We ran r2SCAN on the recoil ejection of CuCl from the surface of initially clean Cu(100) with 7.9 Cl atoms added per nm² (kick along the outward normal to the group CuCl as a whole with ligands that it shared with its neighbours, which has 8 Cu-Cu, 1 Cu-Cl and 3 Cl-Cu bonds to the surface and whose Cu lies 1.66 Å below the highest atom, 1.01 nm² cell at 0 K) and found that its mean partial charge from Bader analysis on the chlorine attached to it before momentum transfer is -0.53 e and its mean partial charge from Bader analysis on the copper attached to it before momentum transfer is 0.15 e.